Calculated properties

[DFT (PBEsol)] Au₂AgNaSe₂ (C2/m) (remark: without LO-TO splitting): highest zone-center phonon frequency = 244 cm⁻¹